Calculated properties

compound, symmetry, case, functional, remark, result
quartz (O2Si), P3_221, C-Cu pair (C_O–Cu_i), hybrid DFT (HSE06), C_O–Cu_i(+3) may not be converged; the host may rearrange around C_O–Cu_i(+3), binding energy Eb for Fermi energy at the valence band edge (positive = bound) -2.90 eV
corundum-type O3V2(10-11), R-3c, "outermost layer O, subsurface V, O and V", DFT (r2SCAN), -, local moment on the vanadium atoms nearest the surface 0.48 μ_B